r2SCAN+rVV10 gives a vacuum-separated Hf0.5Zr0.5O2 (011) slab containing 8 cation planes and constructed from the antipolar orthorhombic structure (space group Pbca) (3 H2O adsorbed on each side of the slab per 73 Å² cell, Hf and Zr on alternating planes, indexed to a 10.0 × 5.2 × 5.1 Å bulk cell) (remark: not checked against measurements; sensitive to the arrangement of H) a d_1,2 (cation layers numbered from the higher-E_vac surface) of 1.743 Å, a d_2,3 (cation layers numbered from the higher-E_vac surface) of 1.863 Å, a d_3,4 (cation layers numbered from the higher-E_vac surface) of 1.804 Å, a d_4,5 (cation layers numbered from the higher-E_vac surface) of 1.833 Å, a d_5,6 (cation layers numbered from the higher-E_vac surface) of 1.806 Å and a d_6,7 (cation layers numbered from the higher-E_vac surface) of 1.858 Å.

r2SCAN+rVV10 gives a free-standing (011) film of 8 cation layers cut from antipolar orthorhombic (Pbca) HfO2 (indexed on a 10.0 × 5.2 × 5.0 Å cell, with 6 H2O taken up on each face per 72 Å² cell) (remark: not checked against measurements) an interlayer spacing between cation layers 1 and 2 (numbered from the surface, averaged over both faces) of 1.740 Å, an interlayer spacing between cation layers 2 and 3 (numbered from the surface, averaged over both faces) of 1.840 Å, an interlayer spacing between cation layers 3 and 4 (numbered from the surface, averaged over both faces) of 1.800 Å and an interlayer spacing between cation layers 4 and 5 (numbered from the surface, averaged over both faces) of 1.824 Å.